Simulation summary

formula & symmetry & functional & formation energy from the elements [eV/atom] & observed \\
\hline
MgWO4 & P-1 & r²SCAN+U & -2.57 & MgWO4 (P2/c): formation enthalpy -345.2 kcal/mol (298 K) \\